Computed values

| crystal | space group | case | theory | median free path of the heat carriers [nm] | median v$_g$ of heat-carrying phonons [km/s] | median τ$_{ph}$ (heat carriers) [ps] |
|---|---|---|---|---|---|---|
| Sr3YbRhO6 | R-3c | at 600 K | r²SCAN | 14 | 2.9 | 4.0 |
| CoCuO$_3$ | No. 148 | at T = 600 K | r2SCAN+U | 43 | 4.1 | 8.7 |
| BaCaF$_7$Fe | No. 13 | at T = 300 K | r2SCAN+U | 3.5 | 1.9 | 1.8 |
| Y3BiO7 | P-1 | at 600 K | r²SCAN | 22 | 3.2 | 5.6 |